Computed values

When mobile holes (h⁺) in Ca2GaGeP in P21/m is calculated with r2SCAN with spin–orbit coupling (remark: The undoped crystal's own electrons and holes change the coefficient by 10 μV/K or more up to 10¹⁹ per cm³ at 300 K, up to 10¹⁹ at 600 K and up to 10²⁰ at 900 K, and the second set's often at heavier doping and lower temperature too. Those values hang on the gap, and on giving electrons and holes the same relaxation time. r2SCAN usually makes a gap too narrow. HSE06 gives these bands a gap of 0.34 eV), the S at carrier concentration 1e+18 cm⁻³ and T = 600 K is 40 μV K⁻¹, the S at carrier concentration 1e+19 cm⁻³ and T = 600 K is 71 μV K⁻¹ and the S at carrier concentration 1e+20 cm⁻³ and T = 600 K is 99 μV K⁻¹.
When mobile electrons in BaTiO3 in P21/m is calculated with r2SCAN with spin–orbit coupling, the S at carrier concentration 1e+18 cm⁻³ and T = 600 K is -748 μV K⁻¹, the S at carrier concentration 1e+19 cm⁻³ and T = 600 K is -550 μV K⁻¹, the S at carrier concentration 1e+20 cm⁻³ and T = 600 K is -352 μV K⁻¹ and the S at carrier concentration 1e+21 cm⁻³ and T = 600 K is -157 μV K⁻¹.
When mobile holes (h⁺) in Rb6AlSb3 in P21/m is calculated with r2SCAN with spin–orbit coupling (remark: The undoped crystal's own electrons and holes change the coefficient by 10 μV/K or more up to 10¹⁸ per cm³ at 600 K and up to 10¹⁹ at 900 K, and the second set's often at heavier doping and lower temperature too. Those values, of which some even have their sign reversed, hang on the gap, and on giving electrons and holes the same relaxation time. r2SCAN usually makes a gap too narrow. HSE06 gives these bands a gap of 0.89 eV), the S at carrier concentration 1e+18 cm⁻³ and T = 600 K is 610 μV K⁻¹, the S at carrier concentration 1e+19 cm⁻³ and T = 600 K is 426 μV K⁻¹, the S at carrier concentration 1e+20 cm⁻³ and T = 600 K is 230 μV K⁻¹ and the S at carrier concentration 1e+21 cm⁻³ and T = 600 K is 46 μV K⁻¹.
When mobile electrons in Sr8CaP6 in R-3 is calculated with HSE06 with spin–orbit coupling, the S at carrier concentration 1e+18 cm⁻³ and T = 600 K is -540 μV K⁻¹, the S at carrier concentration 1e+19 cm⁻³ and T = 600 K is -343 μV K⁻¹, the S at carrier concentration 1e+20 cm⁻³ and T = 600 K is -160 μV K⁻¹ and the S at carrier concentration 1e+21 cm⁻³ and T = 600 K is -45 μV K⁻¹.
When electrons in La4O4Se3 in Amm2 is calculated with r2SCAN with spin–orbit coupling, the S at carrier concentration 1e+18 cm⁻³ and T = 600 K is -597 μV K⁻¹, the S at carrier concentration 1e+19 cm⁻³ and T = 600 K is -400 μV K⁻¹, the S at carrier concentration 1e+20 cm⁻³ and T = 600 K is -218 μV K⁻¹ and the S at carrier concentration 1e+21 cm⁻³ and T = 600 K is -74 μV K⁻¹.
When mobile electrons in Bi3InTa4O16 in P1 is calculated with HSE06 with spin–orbit coupling, the S at carrier concentration 1e+18 cm⁻³ and T = 600 K is -699 μV K⁻¹, the S at carrier concentration 1e+19 cm⁻³ and T = 600 K is -501 μV K⁻¹, the S at carrier concentration 1e+20 cm⁻³ and T = 600 K is -303 μV K⁻¹ and the S at carrier concentration 1e+21 cm⁻³ and T = 600 K is -110 μV K⁻¹.
When mobile holes (h⁺) in Ba2ZnWO6 in Fm-3m is calculated with HSE06 with spin–orbit coupling, the S at carrier concentration 1e+18 cm⁻³ and T = 600 K is 850 μV K⁻¹, the S at carrier concentration 1e+19 cm⁻³ and T = 600 K is 652 μV K⁻¹, the S at carrier concentration 1e+20 cm⁻³ and T = 600 K is 454 μV K⁻¹ and the S at carrier concentration 1e+21 cm⁻³ and T = 600 K is 257 μV K⁻¹.
We ran r2SCAN with spin–orbit coupling on holes in BiSb3Te6 in Cm (remark: The undoped crystal's own electrons and holes change the coefficient by 10 μV/K or more up to 10¹⁸ per cm³ at 300 K, up to 10¹⁹ at 600 K and up to 10²⁰ at 900 K, and the second set's often at heavier doping and lower temperature too. Those values hang on the gap, and on giving electrons and holes the same relaxation time. r2SCAN usually makes a gap too narrow. HSE06 gives these bands a gap of 0.12 eV) and found that its S at carrier concentration 1e+18 cm⁻³ and T = 600 K is 56 μV K⁻¹, its S at carrier concentration 1e+19 cm⁻³ and T = 600 K is 134 μV K⁻¹, its S at carrier concentration 1e+20 cm⁻³ and T = 600 K is 176 μV K⁻¹ and its S at carrier concentration 1e+21 cm⁻³ and T = 600 K is 46 μV K⁻¹.
When mobile electrons in Ba2CuScO4 in P4/mmm is calculated with r2SCAN with spin–orbit coupling, the S at carrier concentration 1e+18 cm⁻³ and T = 600 K is -711 μV K⁻¹, the S at carrier concentration 1e+19 cm⁻³ and T = 600 K is -513 μV K⁻¹, the S at carrier concentration 1e+20 cm⁻³ and T = 600 K is -317 μV K⁻¹ and the S at carrier concentration 1e+21 cm⁻³ and T = 600 K is -137 μV K⁻¹.
We ran HSE06 with spin–orbit coupling on holes in BaAgRhF6 in P312 (remark: The holes are so heavy that they may hop rather than move in bands, which the calculation assumes) and found that its S at carrier concentration 1e+18 cm⁻³ and T = 600 K is 874 μV K⁻¹, its S at carrier concentration 1e+19 cm⁻³ and T = 600 K is 676 μV K⁻¹, its S at carrier concentration 1e+20 cm⁻³ and T = 600 K is 477 μV K⁻¹ and its S at carrier concentration 1e+21 cm⁻³ and T = 600 K is 276 μV K⁻¹.
We ran HSE06 with spin–orbit coupling on mobile holes (h⁺) in CaNbF7 in P21/m and found that its S at carrier concentration 1e+18 cm⁻³ and T = 600 K is 780 μV K⁻¹, its S at carrier concentration 1e+19 cm⁻³ and T = 600 K is 582 μV K⁻¹, its S at carrier concentration 1e+20 cm⁻³ and T = 600 K is 384 μV K⁻¹ and its S at carrier concentration 1e+21 cm⁻³ and T = 600 K is 192 μV K⁻¹.
We ran r2SCAN with spin–orbit coupling on mobile holes (h⁺) in Pb3Ga3Ge2SbO14 in P321 and found that its S at carrier concentration 1e+18 cm⁻³ and T = 600 K is 699 μV K⁻¹, its S at carrier concentration 1e+19 cm⁻³ and T = 600 K is 500 μV K⁻¹, its S at carrier concentration 1e+20 cm⁻³ and T = 600 K is 303 μV K⁻¹ and its S at carrier concentration 1e+21 cm⁻³ and T = 600 K is 115 μV K⁻¹.
We ran HSE06 with spin–orbit coupling on mobile holes (h⁺) in NaSr3Be3(BO3)3F4 in R3m and found that its S at carrier concentration 1e+18 cm⁻³ and T = 600 K is 709 μV K⁻¹, its S at carrier concentration 1e+19 cm⁻³ and T = 600 K is 511 μV K⁻¹, its S at carrier concentration 1e+20 cm⁻³ and T = 600 K is 314 μV K⁻¹ and its S at carrier concentration 1e+21 cm⁻³ and T = 600 K is 121 μV K⁻¹.
When mobile holes (h⁺) in RbLi2(BH4)3 in P6222 is calculated with r2SCAN with spin–orbit coupling, the S at carrier concentration 1e+18 cm⁻³ and T = 600 K is 706 μV K⁻¹, the S at carrier concentration 1e+19 cm⁻³ and T = 600 K is 508 μV K⁻¹, the S at carrier concentration 1e+20 cm⁻³ and T = 600 K is 313 μV K⁻¹ and the S at carrier concentration 1e+21 cm⁻³ and T = 600 K is 150 μV K⁻¹.
We ran r2SCAN with spin–orbit coupling on mobile holes (h⁺) in SiSeS in Ima2 and found that its S at carrier concentration 1e+18 cm⁻³ and T = 600 K is 724 μV K⁻¹, its S at carrier concentration 1e+19 cm⁻³ and T = 600 K is 525 μV K⁻¹, its S at carrier concentration 1e+20 cm⁻³ and T = 600 K is 328 μV K⁻¹ and its S at carrier concentration 1e+21 cm⁻³ and T = 600 K is 138 μV K⁻¹.
When mobile holes (h⁺) in ScSiSe3 in R-3 is calculated with r2SCAN with spin–orbit coupling (remark: The undoped crystal's own electrons and holes change the coefficient by 10 μV/K or more up to 10¹⁸ per cm³ at 900 K, and the second set's often at heavier doping and lower temperature too. Those values hang on the gap, and on giving electrons and holes the same relaxation time. r2SCAN usually makes a gap too narrow. HSE06 gives these bands a gap of 2.02 eV), the S at carrier concentration 1e+18 cm⁻³ and T = 600 K is 766 μV K⁻¹, the S at carrier concentration 1e+19 cm⁻³ and T = 600 K is 568 μV K⁻¹, the S at carrier concentration 1e+20 cm⁻³ and T = 600 K is 370 μV K⁻¹ and the S at carrier concentration 1e+21 cm⁻³ and T = 600 K is 172 μV K⁻¹.
We ran HSE06 with spin–orbit coupling on holes in Y2ScIn3Te6 in C2/m and found that its S at carrier concentration 1e+18 cm⁻³ and T = 600 K is 14 μV K⁻¹, its S at carrier concentration 1e+19 cm⁻³ and T = 600 K is 40 μV K⁻¹ and its S at carrier concentration 1e+20 cm⁻³ and T = 600 K is 48 μV K⁻¹.
We ran r2SCAN with spin–orbit coupling on mobile electrons in half-Heusler MgCuSb (remark: The undoped crystal's own electrons and holes change the coefficient by 10 μV/K or more up to 10²¹ per cm³ at 300 K, up to 10²¹ at 600 K and up to 10²¹ at 900 K, and the second set's often at heavier doping and lower temperature too. Those values hang on the overlap, and on giving electrons and holes the same relaxation time. r2SCAN can close a real gap. HSE06 gives these bands no gap) and found that its S at carrier concentration 1e+18 cm⁻³ and T = 600 K is 0 μV K⁻¹, its S at carrier concentration 1e+19 cm⁻³ and T = 600 K is -1 μV K⁻¹, its S at carrier concentration 1e+20 cm⁻³ and T = 600 K is -3 μV K⁻¹ and its S at carrier concentration 1e+21 cm⁻³ and T = 600 K is -21 μV K⁻¹.
When mobile holes (h⁺) in Cu2Ga2Se3S in C2 is calculated with r2SCAN with spin–orbit coupling (remark: The undoped crystal's own electrons and holes change the coefficient by 10 μV/K or more up to 10¹⁸ per cm³ at 900 K, and the second set's often at heavier doping and lower temperature too. Those values hang on the gap, and on giving electrons and holes the same relaxation time. r2SCAN usually makes a gap too narrow. HSE06 gives these bands a gap of 1.51 eV), the S at carrier concentration 1e+18 cm⁻³ and T = 600 K is 630 μV K⁻¹, the S at carrier concentration 1e+19 cm⁻³ and T = 600 K is 436 μV K⁻¹, the S at carrier concentration 1e+20 cm⁻³ and T = 600 K is 258 μV K⁻¹ and the S at carrier concentration 1e+21 cm⁻³ and T = 600 K is 124 μV K⁻¹.
When mobile holes (h⁺) in columbite-type MgV2O6 is calculated with HSE06 with spin–orbit coupling, the S at carrier concentration 1e+18 cm⁻³ and T = 600 K is 738 μV K⁻¹, the S at carrier concentration 1e+19 cm⁻³ and T = 600 K is 540 μV K⁻¹, the S at carrier concentration 1e+20 cm⁻³ and T = 600 K is 343 μV K⁻¹ and the S at carrier concentration 1e+21 cm⁻³ and T = 600 K is 162 μV K⁻¹.
When mobile electrons in SrMgH4 in Cmc21 is calculated with HSE06 with spin–orbit coupling, the S at carrier concentration 1e+18 cm⁻³ and T = 600 K is -664 μV K⁻¹, the S at carrier concentration 1e+19 cm⁻³ and T = 600 K is -466 μV K⁻¹, the S at carrier concentration 1e+20 cm⁻³ and T = 600 K is -275 μV K⁻¹ and the S at carrier concentration 1e+21 cm⁻³ and T = 600 K is -115 μV K⁻¹.
When mobile electrons in Ba6PtS5 in C2/m is calculated with HSE06 with spin–orbit coupling, the S at carrier concentration 1e+18 cm⁻³ and T = 600 K is -739 μV K⁻¹, the S at carrier concentration 1e+19 cm⁻³ and T = 600 K is -541 μV K⁻¹, the S at carrier concentration 1e+20 cm⁻³ and T = 600 K is -342 μV K⁻¹ and the S at carrier concentration 1e+21 cm⁻³ and T = 600 K is -139 μV K⁻¹.
When mobile electrons in Li2SeO4·H2O in P21 is calculated with r2SCAN with spin–orbit coupling, the S at carrier concentration 1e+18 cm⁻³ and T = 600 K is -540 μV K⁻¹, the S at carrier concentration 1e+19 cm⁻³ and T = 600 K is -343 μV K⁻¹, the S at carrier concentration 1e+20 cm⁻³ and T = 600 K is -160 μV K⁻¹ and the S at carrier concentration 1e+21 cm⁻³ and T = 600 K is -40 μV K⁻¹.
When mobile electrons in α-Sr2P2O7 is calculated with HSE06 with spin–orbit coupling, the S at carrier concentration 1e+18 cm⁻³ and T = 600 K is -496 μV K⁻¹, the S at carrier concentration 1e+19 cm⁻³ and T = 600 K is -301 μV K⁻¹ and the S at carrier concentration 1e+20 cm⁻³ and T = 600 K is -127 μV K⁻¹.